Crystal	Space group	System	Method	Remark	Result
AgGaCl₃Br	P1	uniaxial [100] strain of +1%	HSE06	doubtful: two programs disagree under PBEsol	unit-cell parameter b 6.230 angstrom
Na₂CaSnSTe₃	Cm	+1% isotropic strain within the (100) plane	r²SCAN	-	unit-cell parameter b 9.652 angstrom; length of lattice vector c 8.100 angstrom; ρ 3.413 g/cm3; mean nearest-neighbour (NN) spacing 2.671 angstrom; shortest S–neighbor distance in the first coordination shell 2.438 angstrom; largest S–ligand distance in the first coordination shell 2.749 angstrom
Na₂CuAg₃Cl₆	C2	-3.6% isotropic strain within the (100) plane	PBEsol	-	unit-cell parameter b 5.807 angstrom; length of lattice vector c 7.849 angstrom; ρ 3.640 g/cm3; mean nearest-neighbour (NN) spacing 2.442 angstrom; largest Na–ligand distance in the first coordination shell 2.662 angstrom
Ca₂Cu₄Te₃Se	Cm	pressure: 1.5 GPa	HSE06	-	unit-cell parameter b 4.288 angstrom; length of lattice vector c 7.425 angstrom; ρ 5.858 g/cm3; mean nearest-neighbour (NN) spacing 2.637 angstrom; shortest Cu–neighbor distance in the first coordination shell 2.486 angstrom; relative volume variation -2.596 %